{"formula": "hexagonal BiZr4Te3", "sg": "P-6m2, no. 187", "xc": "r²SCAN", "density [g/cm³]": 8.05, "energy above competing phases [meV/atom]": 93, "cohesive energy [eV/atom]": 4.79, "states at Fermi level [per eV per atom]": 0.46}
{"formula": "orthorhombic Ba3O2(SO4)", "sg": "Cmc2_1, no. 36", "xc": "r²SCAN", "density [g/cm³]": 4.53, "cohesive energy [eV/atom]": 5.14}
{"formula": "monoclinic SrLaMgRuO6", "sg": "Pc, no. 7", "xc": "r²SCAN", "density [g/cm³]": 6.07, "energy above competing phases [meV/atom]": -21, "cohesive energy [eV/atom]": 5.77}
{"formula": "orthorhombic La2Zn5In", "sg": "Amm2, no. 38", "xc": "r²SCAN", "density [g/cm³]": 7.02, "energy above competing phases [meV/atom]": 37, "cohesive energy [eV/atom]": 2.62, "states at Fermi level [per eV per atom]": 0.36}
{"formula": "Rb2SiSeS2", "sg": "P-1", "xc": "r2SCAN+rVV10", "density [g/cm³]": 3.10, "cohesive energy [eV/atom]": 3.82}
{"formula": "tetragonal Nb4ON3", "sg": "I4/mmm, no. 139", "xc": "r²SCAN", "density [g/cm³]": 8.24, "cohesive energy [eV/atom]": 6.56, "states at Fermi level [per eV per atom]": 0.477}
{"formula": "hexagonal LaAl5", "sg": "P6/mmm, no. 191", "case": "nonmagnetic calculation", "xc": "r²SCAN", "density [g/cm³]": 3.80, "cohesive energy [eV/atom]": 3.93, "states at Fermi level [per eV per atom]": 0.503}
{"formula": "Rh5Pt2", "sg": "I4/mmm", "xc": "r²SCAN", "density [g/cm³]": 15.14, "energy above competing phases [meV/atom]": 14, "cohesive energy [eV/atom]": 5.52, "states at Fermi level [per eV per atom]": 1.39}
{"formula": "orthorhombic HfTi2Ge", "sg": "Cmcm, no. 63", "xc": "r²SCAN", "density [g/cm³]": 8.14, "energy above competing phases [meV/atom]": -1, "cohesive energy [eV/atom]": 5.46, "states at Fermi level [per eV per atom]": 0.69}
{"formula": "orthorhombic SrEu2Zn", "sg": "Cmcm, no. 63", "xc": "r2SCAN+rVV10", "density [g/cm³]": 5.22, "energy above competing phases [meV/atom]": 55, "cohesive energy [eV/atom]": 2.21, "states at Fermi level [per eV per atom]": 0.93}
{"formula": "Sr3AlSb3", "sg": "Cmce", "xc": "DFT-LDA", "density [g/cm³]": 4.83, "energy above competing phases [meV/atom]": -8, "observed": "density = 4.58 g/cm³ (theoretical density from unit cell)"}
{"formula": "monoclinic TlNbOBr4", "sg": "C2, no. 5", "xc": "r2SCAN+rVV10", "density [g/cm³]": 5.55, "energy above competing phases [meV/atom]": -24, "cohesive energy [eV/atom]": 3.97}
{"formula": "Cu5O2(PO4)2", "sg": "P-1", "xc": "r2SCAN+U", "density [g/cm³]": 4.76}
{"formula": "rhombohedral Hf4CN3", "sg": "R-3m, no. 166", "xc": "r²SCAN", "density [g/cm³]": 13.50, "energy above competing phases [meV/atom]": 22, "cohesive energy [eV/atom]": 7.71, "states at Fermi level [per eV per atom]": 0.26}
{"formula": "tetragonal ThAlGe", "sg": "I4_1md, no. 109", "xc": "r²SCAN", "density [g/cm³]": 8.16, "energy above competing phases [meV/atom]": 19, "cohesive energy [eV/atom]": 5.07, "states at Fermi level [per eV per atom]": 0.76}
{"formula": "tetragonal LaRhGa3", "sg": "I4mm, no. 107", "xc": "r²SCAN", "density [g/cm³]": 7.57, "energy above competing phases [meV/atom]": 52, "cohesive energy [eV/atom]": 4.35, "states at Fermi level [per eV per atom]": 0.57}